Calculated properties

r2SCAN gives rhombohedral Cd₂ScPaO₆ (R3) a calculated least direct gap with spin-orbit coupling of 3.29 eV.
r2SCAN predicts that orthorhombic Sc₂CuGa₃ (Fmmm) has a calculated band gap of 0.00 eV.
r2SCAN gives orthorhombic CaYAg₁₀ (Pmmm) a reflectance (450 nm) of 61 %, a reflectance (550 nm) of 77 %, a reflectance (633 nm) of 81 % and a reflectance (650 nm) of 81 %.
r2SCAN gives Sc2MnPdC (P4/mmm) a mean Bader charge (Sc) of 1.64 e, a mean Bader charge (Mn) of 0.49 e, a mean Bader charge (Pd) of -1.74 e and a mean Bader charge (C) of -2.03 e.